First-principles data

Compound & Symmetry & Functional & Remark & Formation enthalpy [eV/atom] & experiment \\
\hline
L21 CuRh2Sn & - & rSCAN & doubtful: it includes the strain energy of another functional's geometry & -0.37 & - \\
CdSeO4 & Pmn21 & DFT-LDA & doubtful: it includes the strain energy of another functional's geometry & -1.11 & CdSeO4 (phase not stated): formation enthalpy = -633 kJ/mol (single crystal, 298 K) \\
Cd4Se2Te3Zn & R3m & DFT (PBEsol) & - & -0.42 & - \\
BaSrIn2 & P4/mmm & rSCAN & doubtful: it includes the strain energy of another functional's geometry & -0.53 & - \\
Pb2In2O5 (lead indium oxide) & P4/mmm & AM05 & - & -1.12 & - \\
Lu4C3 (lutetium carbide) & I-43d & DFT (PBEsol) & - & -0.40 & - \\
Ag2BaF2SrTe2 & P4mm & r²SCAN-L & - & -2.09 & - \\
CNbSnV & P-3m1 & r²SCAN+SOC & - & -0.45 & - \\
ScPt2In & Fm-3m & HSE06 hybrid DFT & doubtful: it includes the strain energy of another functional's geometry & -1.11 & - \\
PbSbO2Br & Cmcm & DFT-LDA & - & -1.39 & - \\
SrHOBr & P63mc & DFT (PBEsol) & - & -2.11 & - \\
Cd2HgS2Te & Imm2 & mBEEF & - & -0.51 & - \\
O5Sb2Zr & Cmc2_1 & DFT (PBEsol) & - & -2.07 & - \\
AlGaN2 (aluminum gallium nitride) & Cmmm & r2SCAN meta-GGA & - & -1.09 & - \\
GaPS2Y4 & P2/m & DFT (PBEsol) & - & -1.65 & - \\
Lu2Sc3AgSe8 & R3m & BEEF-vdW & - & -1.53 & - \\
GeSc2Te & R-3m & HSE06 hybrid DFT & doubtful: it includes the strain energy of another functional's geometry & -1.19 & - \\
VCoSi (vanadium cobalt silicide) & P-62m & SCAN & doubtful: it includes the strain energy of another functional's geometry & -0.54 & - \\
HfZrTi2N4 (hafnium zirconium titanium nitride) & Pmm2 & SCAN & doubtful: it includes the strain energy of another functional's geometry & -1.81 & - \\
Sr-Cu-Zn compound Sr2CuZn & R3m & HSE06 hybrid DFT & - & -0.13 & - \\
In2Al2Te5S & Cm & HSE06+D3(BJ) & - & -0.42 & - \\
Ge2Si2VW & Cm & r2SCAN meta-GGA & - & -0.16 & - \\
Mg-Ag-Ga compound Mg6AgGa2 & P-62m & PET-OMat-S (machine-learned potential) & - & -0.15 & - \\
Cu-In compound CuIn & C2/m & r2SCAN meta-GGA & - & 0.03 & - \\
AlB3N3P & R3m & LAK & doubtful: it includes the strain energy of another functional's geometry & -0.67 & - \\
PdSnSe2 (palladium tin selenide) & R-3m & WC & - & -0.33 & - \\
ScZrN & P-6m2 & TPSS & doubtful: it includes the strain energy of another functional's geometry & -1.31 & - \\
TiSnPtSe6 (titanium tin platinum selenide) & Cm & optB86b-vdW & doubtful: it includes the strain energy of another functional's geometry & -0.59 & - \\
AuSnSb2 (gold tin antimonide) & Cmmm & DFT-LDA & - & 0.02 & - \\
Rb2Pt3Se4 & Fmmm & vdW-DF-cx & - & -0.65 & - \\
W-Fe compound WFe3 & Pm-3m & HSE06 hybrid DFT & doubtful: the cell isn't fully relaxed & 0.65 & - \\
Sc-Rh-Cu-Mg compound ScRhCuMg & F-43m & r2SCAN meta-GGA & - & -0.50 & - \\